First-principles data

Calculations on Cu2Pt5Rh (space group Pbam, No. 55) with r2SCAN yield a 450 nm reflectance of 69 %, a 550 nm reflectance of 74 %, a 633 nm reflectance of 75 % and a 650 nm reflectance of 76 %.
With r2SCAN, we obtain for ordered CuTe0.5Se0.5 (space group R3m, No. 160) a 450 nm reflectance of 17 %, a 550 nm reflectance of 72 %, a 633 nm reflectance of 81 % and a 650 nm reflectance of 83 %.